Calculated properties

| compound | symmetry | case | functional | remark | result |
|---|---|---|---|---|---|
| Co₃Ir intermetallic | No. 194 | - | PBE | - | near-Fermi-level density of states (DOS, window half-width ≈ 0.4 eV) 1.271 states/eV per atom; spin polarization ratio near the Fermi energy -7.27 %; largest atomic spin magnetic moment 1.502 μ_B |
| MgIn₂ intermetallic | No. 12 | neutral Mg on the In site, 27-atom supercell, In-rich conditions | PET-OMAD-S (machine-learned potential) | - | formation enthalpy 0.0 eV |
| beta-Bi₂Ti₄O₁₁ | - | substitutional Si on the Bi site, site fraction 1/4 | LDA | doubtful: it includes the strain energy of another functional's geometry | substitution energy -0.8 eV |
| ordered Mg₀.₅Zn₀.₅O | No. 26 | neutral missing O atom (site 1 of 2), vs. pure elements, 32 atoms/cell | PBEsol | - | formation enthalpy 4.8 eV |